Calculations on Ir self-diffusion along the coincidence interface of Ir(111) with Ti-terminated TiN(111) (16:13 coincidence cell, rotation angle 13.9°, TiN strained by 0.8% and 0.8%) with r²SCAN (remark: this method missed its lab check; an idealized interface; metastable, as the host can rebuild around the defect) yield a formation energy of the Ir vacancy of 1.19 eV.